At the r2SCAN meta-GGA level, Pt_i in amorphous Ta50N32O18 (relaxed from the largest voids, mean over sites) (remark: a learned potential made the glass) shows a QB(Pt) at the TS of the lowest-Ea hop of -0.98 e, a Bader volume of Pt at the saddle point of the lowest-barrier hop of 23.9 Å3, a magnetic moment of Pt at the saddle point of the lowest-barrier hop of 0 μ_B and a shortest interatomic distance to Pt at the saddle point of the minimum-barrier jump of 2.22 Å.
According to HSE06 on r2SCAN geometries, an O atom (bonded to 1 In, 1 Ga and 2 Zn at 1.88 to 2.39 Å) in amorphous In-Ga-Zn oxide (In:Ga:Zn = 4:1:1) (defect-free, quenched sample 7) (remark: such values missed their lab check; a learned potential made the glass) has a ¹⁷O C_Q of 2.56 MHz.
At the HSE06 hybrid DFT level, a defect pair of hafnium on the yttrium site and fluorine on the oxygen site (Hf_Y–F_O) in C-type Y2O3 (charge -1, spin 1/2, on the Y site with 6 O at a mean 2.28 Å, about C1 symmetry, nucleus: O with 4 Y at 2.23 to 2.28 Å, 4.06 Å from the atom with the most spin) shows a ¹⁷O isotropic hyperfine coupling constant of -14.0 MHz, an A_dip(¹⁷O) (A∥ = A_iso + 2A_dip) of -3.28 MHz, a ¹⁷O quadrupolar coupling constant CQ of -0.82 MHz, an asymmetry of the EFG tensor of 0.76, a net spin within the atom's Voronoi cell of 0.061 electrons and an integrated s spin density inside the atomic PAW sphere of 0.002 electrons.
At the rev-vdW-DF2 level, Mo(CH2CHCH2)Cp(CO)2 adsorbed on Mo(110) precovered with 11.4 O per nm² (1.75 nm² cell) (remark: the layer rearranges into a higher form than its reference, and a lower one may exist; the layer has a lower arrangement that the search missed) shows a net QTAIM charge on the adsorbate of -1.35 e, a Δφ on adsorption of -1.05 eV and a highest-frequency harmonic mode of the adsorbate of 3169 cm⁻¹.
According to RPBE//rev-vdW-DF2, the reaction Ni(EtCp)2* → Ni(EtCp)* + (EtCp)* on Al/Ni-terminated NiAl(110) precovered with 7.3 CH3 per nm² (1.64 nm² cell) (remark: the barrier may be too high, as the path starts above the reactants' lowest state; a lower path, on which other bonds change too, may exist; the clean surface's value is doubtful) has a coverage-induced shift of the transition-state energy from its clean-surface value, both relative to the gas phase of 2.79 eV.
At the harmonic transition-state theory on RPBE//rev-vdW-DF2 level, the reaction Al(N(CH3)2)2* → Al(N(CH3)2)* + N(CH3)2* on Al/Rh-terminated RhAl(110) precovered with 11.9 Al per nm² (1.01 nm² cell) shows a log10(kf/s⁻¹) at 200 °C of 2.3, a log10(kf/s⁻¹) at 300 °C of 4.1, a log10(kf/s⁻¹) at 400 °C of 5.4 and a log10 of the reverse reaction rate per site in s⁻¹ at unit coverages and 300 °C of 3.7.
At the HSE06 hybrid DFT level, zirconium replacing Hf at the (-111) twin boundary in monoclinic HfO2 (charge 0, one solute atom per 1.32 nm²) (remark: not checked against measurements) shows a Rice-Wang embrittlement energy per solute atom, signed negative for embrittlers and positive for cohesion enhancers, solute at its lowest-energy site on either fracture surface of 0.00 eV.
At the HSE06 ΔSCF on r2SCAN geometries level, the nearest metal to an H on metal at an O vacancy holding two H (charge 0) in amorphous form of Ga2O3 (remark: not checked against measurements; a learned potential made the glass) shows a Ga 2p BE shift vs. the defect-free film's Ga mean (average of 16 Ga sites) of -0.08 eV, a minimum Ga 2p core-level shift (CLS) across 16 Ga sites, referenced to the mean Ga binding energy in the defect-free film of -0.85 eV, a Ga 2p core-level binding energy shift relative to the Ga average in the defect-free film (maximum over 16 sites where the atom is Ga) of 0.61 eV, a 1σ scatter in ΔEB(Ga 2p) over 16 sites where the atom is Ga of 0.39 eV, a mean Ga 2p binding-energy shift of the 7 sites coordinated by 3 O and 1 H, referenced to the mean for Ga in the defect-free film of -0.14 eV and a mean Ga 2p binding-energy shift of the 7 sites coordinated by 4 O and 1 H, referenced to the mean for Ga in the defect-free film of -0.03 eV.
At the rev-vdW-DF2 with HSE06 band edges level, chromium at an interstitial site (Cr_i) in γ-InSe [R3m] (with the pure elements as reservoirs) (remark: a lower state may be missing; not checked against measurements) shows an E_form (EF at midgap) of 1.44 eV and an equilibrium charge state for a mid-gap Fermi level of 1 e.
At the DFT (PBEsol) level, the band of the Ta-O stretch of OH bonded to Ta (the lower in wavenumber of 2 such; one mode per cell) on amorphous Ta2O5 with 4.7 OH per nm² (1.3 nm² cell) (remark: not checked against measurements; one small patch, and a learned potential made the glass; less sure, as it couples to atoms that were held) shows an out-of-plane IR intensity per cell of 22 km/mol.
According to r2SCAN with HSE06 band edges, barium on the zirconium site (Ba_Zr) in ordered Hf0.5Zr0.5O2 [P-1] (an ordered alloy, with the pure elements as reservoirs) (remark: not converged with the cell's size; not checked against measurements) has an E_form (EF at midgap) of 6.66 eV and an equilibrium charge state for a mid-gap Fermi level of -2 e.
According to rev-vdW-DF2, the band of the Hf-C stretch of CH3 bonded to Hf (mixed with the Hf-O stretch of O bonded to C and Hf; one mode per cell) at the reacting site after the step O-H* + Hf(MeCp)2Me(OMe) → O-Hf(MeCp)Me(OMe)* + MeCpH on SiO2(101) (α-cristobalite, 4.9 single silanols/nm²) (1.6 nm² cell) (remark: such values missed their lab check in r2SCAN+rVV10; the product may have lower forms) has a harm. freq. of 477 cm⁻¹.
At the HSE06 hybrid DFT level, a defect pair of fluorine on the oxygen site and carbon on the oxygen site (F_O–C_O) in α-Al2O3 [R-3c] (charge 0, spin 1/2, about C1 symmetry, nucleus: F with 2 Al at 1.84 to 1.90 Å, part of the defect, 2.71 Å from the atom with the most spin) shows a net spin within the atom's Voronoi cell of 0.002 electrons.
At the r2SCAN meta-GGA level, interstitial O in a stack of amorphous HfO2 and amorphous SiO2 between TiN(001) electrodes with 1.7 more O per nm² (10.9 Å from the electrode's outer plane at interface 2 (with the amorphous SiO2) and 0.1 Å from the boundary between the oxides, in the amorphous HfO2, 8.6×10¹³ per cm²) (remark: one site in one model; the defect moves or rebonds away from this site) shows a charge state at the electrode Fermi level of -2 e, a Bader electron transfer from the defect to the electrode of -0.94, a charge state of the O atom by Bader charge partitioning of -1.52 e and a shortest bond length of the O atom, to Si of 1.660 Å.
According to r2SCAN on HSE06 geometries, Mg on Zn's site next to W on In's site in InGaZnO4 [P2/m] (Ga and Zn ordered in rows, charge +1, spin 1, on the In site with 6 O at a mean 2.19 Å, about C1 symmetry, nucleus: Ga with 5 O at 1.86 to 2.16 Å, 3.6 Å from the atom with the most spin) (remark: sensitive to the k-mesh; rough, as it's sensitive to the k-mesh; the isotropic part lacks core polarization; in a test radical the isotropic part was over 25% off the all-electron value) has an A_iso(⁶⁹Ga) of 15.0 MHz and a Ga-69 dipolar hyperfine constant A_dip (A∥ = A_iso + 2A_dip) of 0.70 MHz.
At the DFT (PBEsol) level, the band of the skeletal bend at C bonded to three C and Ru (the 3rd highest in wavenumber of 3 such; 2 modes per cell) at the reacting site after the step Ru(dmbd)(CO)3 → Ru(dmbd)(CO)2* + CO* (dmbd = 2,3-dimethylbutadiene) on bare W(110) (1.1 nm² cell) (remark: such values missed their lab check in r2SCAN+rVV10; the product may have lower forms) shows a mean harmonic wavenumber weighted by IR intensity of 429 cm⁻¹.